Calculated properties

We ran transition-state theory with Eckart tunneling on PW6B95-D3(BJ)//ωB97X-D3(BJ) on the gas-phase reaction MoOCl4 + Si(OCH3)(OSiH3)3 → MoO(OSi(OSiH3)3)Cl3 + CH3Cl (second reactant: a molecular model of a methoxy group; surface modeled: silica) (remark: not checked against measurements) and found that its base-10 logarithm of the limiting high-pressure rate constant k∞ in cm³ molecule⁻¹ s⁻¹ at 100 °C is -41.1, its base-10 logarithm of the limiting high-pressure rate constant k∞ in cm³ molecule⁻¹ s⁻¹ at 200 °C is -35.9, its base-10 logarithm of the limiting high-pressure rate constant k∞ in cm³ molecule⁻¹ s⁻¹ at 300 °C is -32.5 and its base-10 logarithm of the limiting high-pressure rate constant k∞ in cm³ molecule⁻¹ s⁻¹ at 400 °C is -30.0.

When the gas-phase reaction MoO2Br2 + C6H5OH → MoO(OC6H5)(OH)Br2 (second reactant: a molecular model of a phenolic hydroxyl; surface modeled: an oxidised carbon mask, or a resist) is calculated with transition-state theory with Eckart tunneling on PW6B95-D3(BJ)//ωB97X-D3(BJ) (remark: not checked against measurements), the base-10 logarithm of the limiting high-pressure rate constant k∞ in cm³ molecule⁻¹ s⁻¹ at 100 °C is -25.1, the base-10 logarithm of the limiting high-pressure rate constant k∞ in cm³ molecule⁻¹ s⁻¹ at 200 °C is -23.2, the base-10 logarithm of the limiting high-pressure rate constant k∞ in cm³ molecule⁻¹ s⁻¹ at 300 °C is -21.9 and the base-10 logarithm of the limiting high-pressure rate constant k∞ in cm³ molecule⁻¹ s⁻¹ at 400 °C is -21.0.

We ran transition-state theory with Eckart tunneling on PBE0-D3(BJ)//ωB97X-D3(BJ) on the gas-phase protolysis MnCp2 + N2H4 → Mn(NH2NH)Cp + CpH (remark: the same calculation in ωB97M-V missed its lab check on rates; a ground state's spin is unsure) and found that its base-10 logarithm of the limiting high-pressure rate constant k∞ in cm³ molecule⁻¹ s⁻¹ at 100 °C is -22.5, its base-10 logarithm of the limiting high-pressure rate constant k∞ in cm³ molecule⁻¹ s⁻¹ at 200 °C is -20.7, its base-10 logarithm of the limiting high-pressure rate constant k∞ in cm³ molecule⁻¹ s⁻¹ at 300 °C is -19.5 and its base-10 logarithm of the limiting high-pressure rate constant k∞ in cm³ molecule⁻¹ s⁻¹ at 400 °C is -18.6.

When the gas-phase reaction HfI4 + Si(OH)3(Si(OH)3) → Hf(Si(OH)3)I3 + SiI(OH)3 (second reactant: a molecular model of an oxygen vacancy, which is an Si-Si bond; surface modeled: silica) is calculated with transition-state theory with Eckart tunneling on PW6B95-D3(BJ)//ωB97X-D3(BJ) (remark: not checked against measurements; the pair has a much lower bound form, so the molecule may stay on the site instead; another of the model's groups binds in the highest saddle, which may lie too low), the base-10 logarithm of the limiting high-pressure rate constant k∞ in cm³ molecule⁻¹ s⁻¹ at 100 °C is -22.1, the base-10 logarithm of the limiting high-pressure rate constant k∞ in cm³ molecule⁻¹ s⁻¹ at 200 °C is -20.9, the base-10 logarithm of the limiting high-pressure rate constant k∞ in cm³ molecule⁻¹ s⁻¹ at 300 °C is -20.1 and the base-10 logarithm of the limiting high-pressure rate constant k∞ in cm³ molecule⁻¹ s⁻¹ at 400 °C is -19.5.

When the gas-phase oxidative addition Ir(MeCp) + NH3 → IrH(MeCp)(NH2) is calculated with transition-state theory with Eckart tunneling on r²SCAN-D4//ωB97X-D3(BJ) (remark: the same calculation in ωB97M-V missed its lab check on rates; in ωB97M-V at 300 °C it's limited by collisions, so only an upper bound; needs a change of spin, so may be far slower; overstated, as the saddle lies below the reactants; may be far slower at low pressure; strong spin-orbit coupling is left out), the log10(k∞/cm³ molecule⁻¹ s⁻¹) at 100 °C on the triplet surface is -9.3, the log10(k∞/cm³ molecule⁻¹ s⁻¹) at 200 °C on the triplet surface is -9.2, the log10(k∞/cm³ molecule⁻¹ s⁻¹) at 300 °C on the triplet surface is -9.2 and the log10(k∞/cm³ molecule⁻¹ s⁻¹) at 400 °C on the triplet surface is -9.1.

We ran transition-state theory with Eckart tunneling on r²SCAN-D4//ωB97X-D3(BJ) on the gas-phase reaction HfI4 + Si(NH2)3 → HfI3 + SiI(NH2)3 (second reactant: a molecular model of a K centre, which is a threefold Si with an unpaired electron; surface modeled: silicon nitride) (remark: not checked against measurements; in ωB97M-V at 300 °C it's limited by collisions, so only an upper bound; the pair has a much lower bound form, so the molecule may stay on the site instead; another of the model's groups binds in the highest saddle, which may lie too low; overstated, as the saddle lies below the reactants; the pair may be trapped as a complex; strong spin-orbit coupling is left out) and found that its base-10 logarithm of the limiting high-pressure rate constant k∞ in cm³ molecule⁻¹ s⁻¹ at 100 °C is -11.0, its base-10 logarithm of the limiting high-pressure rate constant k∞ in cm³ molecule⁻¹ s⁻¹ at 200 °C is -10.5, its base-10 logarithm of the limiting high-pressure rate constant k∞ in cm³ molecule⁻¹ s⁻¹ at 300 °C is -10.3 and its base-10 logarithm of the limiting high-pressure rate constant k∞ in cm³ molecule⁻¹ s⁻¹ at 400 °C is -10.5.

We ran transition-state theory with Eckart tunneling on PBE0-D3(BJ)//ωB97X-D3(BJ) on the gas-phase formation of Rh(SiH3)(CO)2 and SiH3Cl from RhCl(CO)2 and Si2H6 by silylation (remark: not checked against measurements; in ωB97M-V at 300 °C it's limited by collisions, so only an upper bound; overstated, as the saddle lies below the reactants) and found that its base-10 logarithm of the limiting high-pressure rate constant k∞ in cm³ molecule⁻¹ s⁻¹ at 100 °C is -9.5, its base-10 logarithm of the limiting high-pressure rate constant k∞ in cm³ molecule⁻¹ s⁻¹ at 200 °C is -9.4, its base-10 logarithm of the limiting high-pressure rate constant k∞ in cm³ molecule⁻¹ s⁻¹ at 300 °C is -9.4 and its base-10 logarithm of the limiting high-pressure rate constant k∞ in cm³ molecule⁻¹ s⁻¹ at 400 °C is -9.4.

When the gas-phase abstraction Cu(iPr-amd) + CH3 → Cu(CH3CH(CH2)NC(CH3)NCH(CH3)CH3) + CH4 (iPr-amd: N,N'-diisopropylacetamidinate) is calculated with transition-state theory with Eckart tunneling on r²SCAN-D4//ωB97X-D3(BJ) (remark: not checked against measurements; the pair may be trapped as a complex), the base-10 logarithm of the limiting high-pressure rate constant k∞ in cm³ molecule⁻¹ s⁻¹ at 100 °C is -12.9, the base-10 logarithm of the limiting high-pressure rate constant k∞ in cm³ molecule⁻¹ s⁻¹ at 200 °C is -13.1, the base-10 logarithm of the limiting high-pressure rate constant k∞ in cm³ molecule⁻¹ s⁻¹ at 300 °C is -13.2 and the base-10 logarithm of the limiting high-pressure rate constant k∞ in cm³ molecule⁻¹ s⁻¹ at 400 °C is -13.2.

We ran transition-state theory with Eckart tunneling on ωB97M-V//ωB97X-D3(BJ) on the gas-phase ligand exchange IrF6 + Al(CH3)3 → Ir(CH3)F5 + Al(CH3)2F (remark: not checked against measurements; in ωB97M-V at 300 °C it's limited by collisions, so only an upper bound; overstated, as the saddle lies below the reactants; the pair may be trapped as a complex; strong spin-orbit coupling is left out) and found that its base-10 logarithm of the limiting high-pressure rate constant k∞ in cm³ molecule⁻¹ s⁻¹ at 100 °C is -9.5, its base-10 logarithm of the limiting high-pressure rate constant k∞ in cm³ molecule⁻¹ s⁻¹ at 200 °C is -9.5, its base-10 logarithm of the limiting high-pressure rate constant k∞ in cm³ molecule⁻¹ s⁻¹ at 300 °C is -9.4 and its base-10 logarithm of the limiting high-pressure rate constant k∞ in cm³ molecule⁻¹ s⁻¹ at 400 °C is -9.4.

We ran transition-state theory with Eckart tunneling on PBE0-D3(BJ)//ωB97X-D3(BJ) on the gas-phase silylation Ir(EtCp)(cod) + SiH4 → Ir(SiH3)(cod) + EtCpH (EtCpH: 1-ethylcyclopentadiene, cod: 1,5-cyclooctadiene) (remark: not checked against measurements) and found that its base-10 logarithm of the limiting high-pressure rate constant k∞ in cm³ molecule⁻¹ s⁻¹ at 100 °C is -33.5, its base-10 logarithm of the limiting high-pressure rate constant k∞ in cm³ molecule⁻¹ s⁻¹ at 200 °C is -27.6, its base-10 logarithm of the limiting high-pressure rate constant k∞ in cm³ molecule⁻¹ s⁻¹ at 300 °C is -24.1 and its base-10 logarithm of the limiting high-pressure rate constant k∞ in cm³ molecule⁻¹ s⁻¹ at 400 °C is -22.3.

When the gas-phase reaction MoO2Br2 + cyclo[CH2SiH2CH2SiH2] → MoO2(CH2SiH2CH2SiH2Br)Br (second reactant: a molecular model of a carbosilane ring of two Si; surface modeled: a low-k organosilicate) is calculated with transition-state theory with Eckart tunneling on ωB97M-V//ωB97X-D3(BJ) (remark: not checked against measurements), the base-10 logarithm of the limiting high-pressure rate constant k∞ in cm³ molecule⁻¹ s⁻¹ at 100 °C is -32.5, the base-10 logarithm of the limiting high-pressure rate constant k∞ in cm³ molecule⁻¹ s⁻¹ at 200 °C is -28.9, the base-10 logarithm of the limiting high-pressure rate constant k∞ in cm³ molecule⁻¹ s⁻¹ at 300 °C is -26.5 and the base-10 logarithm of the limiting high-pressure rate constant k∞ in cm³ molecule⁻¹ s⁻¹ at 400 °C is -24.8.

We ran transition-state theory with Eckart tunneling on PBE0-D3(BJ)//ωB97X-D3(BJ) on the gas-phase formation of Nb(SiH3)Br4 and HBr from NbBr5 and SiH4 by silylation (remark: not checked against measurements) and found that its base-10 logarithm of the limiting high-pressure rate constant k∞ in cm³ molecule⁻¹ s⁻¹ at 100 °C is -27.0, its base-10 logarithm of the limiting high-pressure rate constant k∞ in cm³ molecule⁻¹ s⁻¹ at 200 °C is -24.0, its base-10 logarithm of the limiting high-pressure rate constant k∞ in cm³ molecule⁻¹ s⁻¹ at 300 °C is -22.1 and its base-10 logarithm of the limiting high-pressure rate constant k∞ in cm³ molecule⁻¹ s⁻¹ at 400 °C is -20.6.

We ran transition-state theory with Eckart tunneling on CCSD(T)//ωB97X-D3(BJ) on the oxidative addition reaction IrH(CO)3 + H2 → IrH3(CO)3 in the gas phase (remark: the same calculation in ωB97M-V missed its lab check on rates; may be far slower at low pressure; its basis overbinds saddles with such heavy atoms, so the barrier is probably too low) and found that its base-10 logarithm of the limiting high-pressure rate constant k∞ in cm³ molecule⁻¹ s⁻¹ at 100 °C is -11.5, its base-10 logarithm of the limiting high-pressure rate constant k∞ in cm³ molecule⁻¹ s⁻¹ at 200 °C is -11.2, its base-10 logarithm of the limiting high-pressure rate constant k∞ in cm³ molecule⁻¹ s⁻¹ at 300 °C is -11.0 and its base-10 logarithm of the limiting high-pressure rate constant k∞ in cm³ molecule⁻¹ s⁻¹ at 400 °C is -10.9.

We ran transition-state theory with Eckart tunneling on PW6B95-D3(BJ)//ωB97X-D3(BJ) on the gas-phase protolysis NiCp2 + N2H4 → Ni(NH2NH)Cp + CpH (remark: the same calculation in ωB97M-V missed its lab check on rates; needs a change of spin, so may be far slower) and found that its log10(k∞/cm³ molecule⁻¹ s⁻¹) at 100 °C on the triplet surface is -33.2, its log10(k∞/cm³ molecule⁻¹ s⁻¹) at 200 °C on the triplet surface is -29.0, its log10(k∞/cm³ molecule⁻¹ s⁻¹) at 300 °C on the triplet surface is -26.3 and its log10(k∞/cm³ molecule⁻¹ s⁻¹) at 400 °C on the triplet surface is -24.3.

When the gas-phase ligand exchange Ru(Me-amd)2(CO)2 + AlH3 → RuH(Me-amd)(CO)2 + AlH2(Me-amd) (Me-amd: N,N'-dimethylacetamidinate) is calculated with transition-state theory with Eckart tunneling on ωB97M-V//ωB97X-D3(BJ) (remark: not checked against measurements; in ωB97M-V at 300 °C it's limited by collisions, so only an upper bound; one step's saddle wasn't found in DFT; overstated, as the saddle lies below the reactants), the base-10 logarithm of the limiting high-pressure rate constant k∞ in cm³ molecule⁻¹ s⁻¹ at 100 °C is -9.4, the base-10 logarithm of the limiting high-pressure rate constant k∞ in cm³ molecule⁻¹ s⁻¹ at 200 °C is -9.3, the base-10 logarithm of the limiting high-pressure rate constant k∞ in cm³ molecule⁻¹ s⁻¹ at 300 °C is -9.3 and the base-10 logarithm of the limiting high-pressure rate constant k∞ in cm³ molecule⁻¹ s⁻¹ at 400 °C is -9.3.

When the addition RuO4(g) + H2O(g) → RuO3(OH)2(g) is calculated with transition-state theory with Eckart tunneling on PW6B95-D3(BJ)//ωB97X-D3(BJ) (remark: not checked against measurements; may be far slower at low pressure), the base-10 logarithm of the limiting high-pressure rate constant k∞ in cm³ molecule⁻¹ s⁻¹ at 100 °C is -31.1, the base-10 logarithm of the limiting high-pressure rate constant k∞ in cm³ molecule⁻¹ s⁻¹ at 200 °C is -27.2, the base-10 logarithm of the limiting high-pressure rate constant k∞ in cm³ molecule⁻¹ s⁻¹ at 300 °C is -24.7 and the base-10 logarithm of the limiting high-pressure rate constant k∞ in cm³ molecule⁻¹ s⁻¹ at 400 °C is -22.8.

We ran transition-state theory with Eckart tunneling on PBE0-D3(BJ)//ωB97X-D3(BJ) on the gas-phase reaction HF + Si(NH2)4 → NH3 + SiF(NH2)3 (second reactant: a molecular model of an amino group; surface modeled: silicon nitride) (remark: not checked against measurements; part of the path wasn't followed, so the barrier may be higher; overstated, as the saddle lies below the reactants) and found that its base-10 logarithm of the limiting high-pressure rate constant k∞ in cm³ molecule⁻¹ s⁻¹ at 100 °C is -13.3, its base-10 logarithm of the limiting high-pressure rate constant k∞ in cm³ molecule⁻¹ s⁻¹ at 200 °C is -13.3, its base-10 logarithm of the limiting high-pressure rate constant k∞ in cm³ molecule⁻¹ s⁻¹ at 300 °C is -13.3 and its base-10 logarithm of the limiting high-pressure rate constant k∞ in cm³ molecule⁻¹ s⁻¹ at 400 °C is -13.2.

When the metathesis reaction SiF4 + AlH3 → SiHF3 + AlH2F in the gas phase is calculated with transition-state theory with Eckart tunneling on ωB97M-V//ωB97X-D3(BJ) (remark: not checked against measurements; overstated, as the saddle lies below the reactants), the base-10 logarithm of the limiting high-pressure rate constant k∞ in cm³ molecule⁻¹ s⁻¹ at 100 °C is -12.5, the base-10 logarithm of the limiting high-pressure rate constant k∞ in cm³ molecule⁻¹ s⁻¹ at 200 °C is -12.6, the base-10 logarithm of the limiting high-pressure rate constant k∞ in cm³ molecule⁻¹ s⁻¹ at 300 °C is -12.6 and the base-10 logarithm of the limiting high-pressure rate constant k∞ in cm³ molecule⁻¹ s⁻¹ at 400 °C is -12.6.

We ran transition-state theory with Eckart tunneling on ωB97M-V//ωB97X-D3(BJ) on the gas-phase reaction HCl + Si(OH)3(Si(OH)3) → SiH(OH)3 + SiCl(OH)3 (second reactant: a molecular model of an oxygen vacancy, which is an Si-Si bond; surface modeled: silica) (remark: not checked against measurements) and found that its base-10 logarithm of the limiting high-pressure rate constant k∞ in cm³ molecule⁻¹ s⁻¹ at 100 °C is -25.6, its base-10 logarithm of the limiting high-pressure rate constant k∞ in cm³ molecule⁻¹ s⁻¹ at 200 °C is -23.1, its base-10 logarithm of the limiting high-pressure rate constant k∞ in cm³ molecule⁻¹ s⁻¹ at 300 °C is -21.4 and its base-10 logarithm of the limiting high-pressure rate constant k∞ in cm³ molecule⁻¹ s⁻¹ at 400 °C is -20.2.

We ran transition-state theory with Eckart tunneling on PBE0-D3(BJ)//ωB97X-D3(BJ) on the gas-phase reaction MoOCl4 + Si(CH3)(OSiH3)3 → MoO(CH3)Cl3 + SiCl(OSiH3)3 (second reactant: a molecular model of a methyl; surface modeled: a low-k organosilicate) (remark: not checked against measurements) and found that its base-10 logarithm of the limiting high-pressure rate constant k∞ in cm³ molecule⁻¹ s⁻¹ at 100 °C is -40.0, its base-10 logarithm of the limiting high-pressure rate constant k∞ in cm³ molecule⁻¹ s⁻¹ at 200 °C is -35.0, its base-10 logarithm of the limiting high-pressure rate constant k∞ in cm³ molecule⁻¹ s⁻¹ at 300 °C is -31.8 and its base-10 logarithm of the limiting high-pressure rate constant k∞ in cm³ molecule⁻¹ s⁻¹ at 400 °C is -29.4.

We ran transition-state theory with Eckart tunneling on r²SCAN-D4//ωB97X-D3(BJ) on the gas-phase abstraction Ru(EtCp)(dmpd) + CH3 → Ru(CH3C(CH2)CHC(CH2)CH2)(EtCp) + CH4 (dmpd: 2,4-dimethylpentadienyl) (remark: not checked against measurements) and found that its base-10 logarithm of the limiting high-pressure rate constant k∞ in cm³ molecule⁻¹ s⁻¹ at 100 °C is -16.1, its base-10 logarithm of the limiting high-pressure rate constant k∞ in cm³ molecule⁻¹ s⁻¹ at 200 °C is -15.6, its base-10 logarithm of the limiting high-pressure rate constant k∞ in cm³ molecule⁻¹ s⁻¹ at 300 °C is -15.2 and its base-10 logarithm of the limiting high-pressure rate constant k∞ in cm³ molecule⁻¹ s⁻¹ at 400 °C is -14.9.

We ran transition-state theory with Eckart tunneling on r²SCAN-D4//ωB97X-D3(BJ) on the gas-phase abstraction Al(CH3)2Cl + H → Al(CH3)2 + HCl and found that its base-10 logarithm of the limiting high-pressure rate constant k∞ in cm³ molecule⁻¹ s⁻¹ at 100 °C is -19.0, its base-10 logarithm of the limiting high-pressure rate constant k∞ in cm³ molecule⁻¹ s⁻¹ at 200 °C is -17.0, its base-10 logarithm of the limiting high-pressure rate constant k∞ in cm³ molecule⁻¹ s⁻¹ at 300 °C is -15.9 and its base-10 logarithm of the limiting high-pressure rate constant k∞ in cm³ molecule⁻¹ s⁻¹ at 400 °C is -15.1.

When the metathesis reaction WOF4 + SiH2Cl2 → WOClF3 + SiH2ClF in the gas phase is calculated with transition-state theory with Eckart tunneling on PBE0-D3(BJ)//ωB97X-D3(BJ) (remark: not checked against measurements; part of the path wasn't followed, so the barrier may be higher), the base-10 logarithm of the limiting high-pressure rate constant k∞ in cm³ molecule⁻¹ s⁻¹ at 100 °C is -22.4, the base-10 logarithm of the limiting high-pressure rate constant k∞ in cm³ molecule⁻¹ s⁻¹ at 200 °C is -20.7, the base-10 logarithm of the limiting high-pressure rate constant k∞ in cm³ molecule⁻¹ s⁻¹ at 300 °C is -19.6 and the base-10 logarithm of the limiting high-pressure rate constant k∞ in cm³ molecule⁻¹ s⁻¹ at 400 °C is -18.8.

We ran transition-state theory with Eckart tunneling on CCSD(T)//ωB97X-D3(BJ) on the gas-phase formation of Ta(SiH3)(CH3)3Cl and HCl from Ta(CH3)3Cl2 and SiH4 by silylation (remark: not checked against measurements; its basis overbinds saddles with such heavy atoms, so the barrier is probably too low) and found that its base-10 logarithm of the limiting high-pressure rate constant k∞ in cm³ molecule⁻¹ s⁻¹ at 100 °C is -40.2, its base-10 logarithm of the limiting high-pressure rate constant k∞ in cm³ molecule⁻¹ s⁻¹ at 200 °C is -34.3, its base-10 logarithm of the limiting high-pressure rate constant k∞ in cm³ molecule⁻¹ s⁻¹ at 300 °C is -30.5 and its base-10 logarithm of the limiting high-pressure rate constant k∞ in cm³ molecule⁻¹ s⁻¹ at 400 °C is -27.7.